Computed values

crystal & system & functional & remark & ionization energy from the bulk VBM averaged over both surfaces [eV] \\
\hline
free-standing α-Al$_2$O$_3$(11-20) thin film (corundum, R-3c, 6 cation layers) & indices w.r.t. 4.8×4.8×13.0 Å cell, O swapped for 2 Cl on both sides, 1× per side per 36 Å² & one-shot HSE06 on r²SCAN+rVV10 orbitals and geometries & this method missed its lab check; the k-mesh can miss a band edge & 9.15 \\